Q: What does DFT (r2SCAN) give for Mg3Pd6Ag2Au (C2/m)?
A: The density of states within about 0.4 eV of the Fermi level is 0.324 states/eV per atom.

Q: What does DFT-PBEsol give for BiAlO3 (Cm)?
A: The volume is 11.8 Å³/atom.

Q: What does PET-OMAD-S (machine-learned potential) give for HgZnSe2 (P3m1)?
A: The volume is 25.5 Å³/atom.

Q: What does hybrid DFT (HSE06) give for Al2InGaN4 (Amm2)?
A: The formation energy is -0.79 eV/atom.